DFT results

Calculations on AlFe₂Zr₂ (Immm) (+3% axial strain in the [100] direction) with HSE (remark: without LO-TO splitting) yield a highest optical phonon frequency at Γ of 324 cm-1.

Calculations on Ag₄CsKRb₂S₄ (C2/m) with r²SCAN (remark: without LO-TO splitting) yield a highest optical phonon frequency at Γ of 272 cm-1.

With r2SCAN+D3(BJ), we obtain for TiSnTe4 (P3m1) (on the lattice of ZrSnTe4) (remark: without LO-TO splitting) a highest optical phonon frequency at Γ of 217 cm-1.

Calculations on HgS₂Sn (P3m1) with r²SCAN (remark: doubtful: it relaxed to a cell whose proportions differ from the given one's by over 8%; without LO-TO splitting) yield a highest optical phonon frequency at Γ of 350 cm-1.

Calculations on BIn₃N₂P₂ (P-4m2) (+1.5% (001) biaxial strain, out-of-plane dimension fixed) with HSE (remark: without LO-TO splitting) yield a highest optical phonon frequency at Γ of 648 cm-1.

Calculations on Ge₉Pb (Cm) with MACE-MPA-0 (machine-learned potential) (remark: without LO-TO splitting) yield a highest optical phonon frequency at Γ of 258 cm-1.

Calculations on Ba3NiO4 (R-3c) (+2.4% uniaxial strain along [11-20]) with HSE (remark: without LO-TO splitting) yield a highest optical phonon frequency at Γ of 670 cm-1.

Calculations on β-CuPd with HISS (remark: without LO-TO splitting) yield a highest optical phonon frequency at Γ of 210 cm-1.